Calculated properties

Crystal & System & Method & Remark & Result \\
\hline
Ga-Zn-O in the amorphous phase (Ga:Zn at. ratio 2:1) & Ga atom (bonded to 4 O; 2.81 Å from the defect) at an O vacancy holding two H (charge 0; as two H on metals; the missing O was bonded to 2 Ga and 1 Zn; nearest metals Ga at 1.7 Å, Zn at 1.8 Å, Ga at 2.1 Å, Ga at 3.0 Å and Ga at 3.3 Å) & r2SCAN & such values missed their lab check; a learned potential made the glass; the sign means little, as η is near 1 & NQCC C_Q for Ga-71 15.1 MHz; quadrupolar asymmetry parameter ηQ 0.90 \\
non-crystalline Ga2O3 & Ga atom (bonded to 5 O; 2.71 Å from the defect) at an O vacancy holding two H (charge +2; as one H on metal and a hydroxyl; the missing O was bonded to 3 Ga; nearest metals Ga at 1.9 Å, Ga at 2.3 Å, Ga at 2.5 Å, Ga at 2.7 Å and Ga at 2.9 Å) & r2SCAN & such values missed their lab check; a learned potential made the glass & NQCC C_Q for Ga-71 20.9 MHz; quadrupolar asymmetry parameter ηQ 0.67 \\
amorphous multicomponent oxide with In, Ga and Zn cations in a mole ratio of 1:4:1 & Ga atom (bonded to 4 O at 1.82 to 1.90 Å) (the lower in coupling of 2 such), melt-quench model no. 7, without defects & r2SCAN & such values missed their lab check; a learned potential made the glass & NQCC C_Q for Ga-71 -11.5 MHz; quadrupolar asymmetry parameter ηQ 0.65 \\
In-Ga-O in the amorphous phase (In:Ga at. ratio 1:5) & Ga atom (bonded to 5 O at 1.87 to 2.12 Å), melt-quench model no. 7, without defects & HSE06 on r²SCAN geometries & such values missed their lab check; a learned potential made the glass & NQCC C_Q for Ga-71 23.7 MHz \\
In-Ga-O in the amorphous phase (In:Ga at. ratio 1:2) & Ga atom (bonded to 4 O; 3.68 Å from the defect) at an O vacancy with one H 3.4 Å away (charge +1; as H on metal; the missing O was bonded to 1 In and 3 Ga; the metals nearest to the vacant site are Ga at 1.8 Å, Ga at 2.0 Å, Ga at 2.2 Å, In at 2.7 Å and Ga at 3.3 Å) & HSE06 on r²SCAN geometries & such values missed their lab check; a learned potential made the glass & NQCC C_Q for Ga-71 -17.5 MHz \\
amorphous In-Ga-Zn oxide (In:Ga:Zn = 3:2:1) & Ga atom (bonded to 4 O and 1 H; to 4 O without the defect; 1.97 Å from the defect) at interstitial H (charge -1; as H on metal; nearest metals In at 1.8 Å, Ga at 2.0 Å, Zn at 2.0 Å, Ga at 2.8 Å and Ga at 3.1 Å) & LAK on r²SCAN geometries & such values missed their lab check; a learned potential made the glass; usually not the lowest form at this charge & NQCC C_Q for Ga-71 14.6 MHz \\
amorphous In-Ga-Zn oxide (In:Ga:Zn = 2:3:1) & Ga atom (bonded to 5 O at 1.82 to 2.08 Å), defect-free, quenched sample 5 & HSE06 on r²SCAN geometries & such values missed their lab check; a learned potential made the glass & NQCC C_Q for Ga-71 19.2 MHz \\
Ga-Zn-O in the amorphous phase (Ga:Zn at. ratio 1:1) & Ga atom (bonded to 5 O at 1.85 to 2.03 Å), melt-quench model no. 5, without defects & HSE06 on r²SCAN geometries & such values missed their lab check; a learned potential made the glass & NQCC C_Q for Ga-71 -15.5 MHz \\
amorphous multicomponent oxide with In, Ga and Zn cations in a mole ratio of 1:2:1 & Ga atom (bonded to 4 O; 3.26 Å from the defect) at an O vacancy holding two H (charge +2; as one H on metal and a hydroxyl; the missing O was bonded to 1 In, 1 Ga and 1 Zn; nearest metals Zn at 1.9 Å, Ga at 2.1 Å, In at 2.9 Å, Ga at 3.3 Å and Ga at 3.3 Å) & HSE06 on r²SCAN geometries & such values missed their lab check; a learned potential made the glass & NQCC C_Q for Ga-71 14.9 MHz \\
amorphous multicomponent oxide with In, Ga and Zn cations in a mole ratio of 1:3:6 & Ga atom (bonded to 5 O; to 4 O without the defect; 3.37 Å from the defect) at interstitial H (charge -1; as H on metal; nearest metals Zn at 1.7 Å, Ga at 1.9 Å, Ga at 2.8 Å, In at 2.8 Å and Zn at 2.9 Å) & r2SCAN & such values missed their lab check; a learned potential made the glass; usually not the lowest form at this charge & NQCC C_Q for Ga-71 19.0 MHz; quadrupolar asymmetry parameter ηQ 0.88 \\
amorphous Ga-Zn oxide (Ga:Zn = 5:1) & Ga atom (bonded to 4 O; 3.90 Å from the defect) at an O vacancy holding one H (charge -1; as H on metal; the missing O was bonded to 3 Ga; nearest metals Ga at 1.5 Å, Ga at 1.5 Å, Ga at 1.8 Å, Ga at 3.3 Å and Ga at 3.5 Å) & HSE06 on r²SCAN geometries & such values missed their lab check; a learned potential made the glass; metals trap two of the electrons & NQCC C_Q for Ga-71 -13.4 MHz \\
amorphous InGaZnO4 (cooled at 3 K/ps) & Ga atom (bonded to 4 O; 3.54 Å from the defect) at an O vacancy holding one H (charge +1; as H on metal; the missing O was bonded to 1 In, 1 Ga and 1 Zn; nearest metals Ga at 1.9 Å, Zn at 1.9 Å, In at 2.2 Å, Ga at 3.5 Å and Ga at 3.5 Å) & LAK on r²SCAN geometries & such values missed their lab check; a learned potential made the glass & NQCC C_Q for Ga-71 14.5 MHz \\
Ga-Zn-O in the amorphous phase (Ga:Zn at. ratio 1:2) & Ga atom (with a share of the trapped electrons; neighbours O at 1.89, 1.90 and 1.97 Å; nearest metal Zn at 2.47 Å; 3.17 Å from the defect) at interstitial H (charge -1; as a hydroxyl; nearest metals Zn at 2.5 Å, Ga at 2.5 Å, Zn at 2.6 Å, Zn at 2.7 Å and Zn at 3.0 Å) & HSE06 on r²SCAN geometries & such values missed their lab check; a learned potential made the glass; metals trap two of the electrons, and in HSE06 such forms are almost never as stable as charge +1; includes a lasting rearrangement of the glass & NQCC C_Q for Ga-71 -23.3 MHz; quadrupolar asymmetry parameter ηQ 0.38 \\
In-Ga-O in the amorphous phase (In:Ga at. ratio 2:1) & Ga atom (bonded to 4 O; 3.78 Å from the defect) at an O vacancy with one H 2.6 Å away (charge -1; as H on metal; the missing O was bonded to 3 In and 1 Ga; the metals nearest to the vacant site are In at 1.7 Å, Ga at 2.2 Å, In at 2.2 Å, Ga at 2.5 Å and Ga at 3.5 Å) & r2SCAN & such values missed their lab check; a learned potential made the glass; metals trap two of the electrons, and in HSE06 such forms are almost never as stable as charge +1 & NQCC C_Q for Ga-71 17.5 MHz; quadrupolar asymmetry parameter ηQ 0.55 \\